{"formula": "AlNaF4", "sg": "Cmcm", "xc": "r²SCAN+rVV10", "remark": "without LO-TO splitting", "highest phonon wavenumber at q = 0 (without LO–TO splitting) [cm^-1]": 695}
{"formula": "Th2N2BrF", "sg": "R3m", "xc": "DFT (r2SCAN)", "V/N [Å3/atom]": 19.9}
{"formula": "Li2VCl6", "sg": "P-31m", "xc": "hybrid DFT (HSE06)", "electronic band gap at the HSE06 level [eV]": 1.61}
{"formula": "Th2PoTe", "sg": "Fm-3m", "xc": "DFT (r2SCAN)", "formation energy from the elements [eV/atom]": -1.07}